DFT results

Task: estimate the r2SCAN+SOC result for monoclinic SnGePb3 (Cm) (remark: doubtful: it includes the strain energy of another functional's geometry).
Answer: heat of formation 0.18 eV/atom